Simulation summary

When YFeNi2 in R-3m is calculated with DFT (r2SCAN), the density of states at the Fermi energy is 0.48 per eV per atom.

We ran r2SCAN+rVV10 shifted to the HSE06 gap on RbIn2PuBr6 in P1 and found that its 589 nm refractive index along an indicatrix axis inclined at 24° to a is 1.91, its principal refractive index at 589 nm (50° from b) is 1.94 and its refractive index n for 589 nm light polarised at 48° to the c axis is 1.94.

We ran DFT (r2SCAN) on SrZnIn2 in Cmcm and found that its volume is 26 A^3/atom.

We ran r2SCAN+U+rVV10 on HgMn4Br8 in R-3m and found that its hole effective mass in the ab plane is 2.4 m₀ and its hole effective mass along c is 0.73 m₀.

When C16H4N2S2F6 in P-1 is calculated with r2SCAN+rVV10, the C45 is -1.3 GPa, the C46 is 0.7 GPa and the C56 is 1.3 GPa.

We ran DFT (r2SCAN) on ZnCr2Se2S2 in F-43m and found that its T_MFA is 200 K, its θCW is 61 K, its magnon bandwidth W is 50 meV and its spin-wave velocity vsw (maximum) is 8.6 km s⁻¹.

We ran DFT (r2SCAN) on Ti9In3C2 in P-3m1 and found that its site-projected magnetic moment of C is -0.06 Bohr magnetons.

We ran DFT (r2SCAN) on Nb4InC2S in P-6m2 and found that its computed energy band gap is 0.0 eV.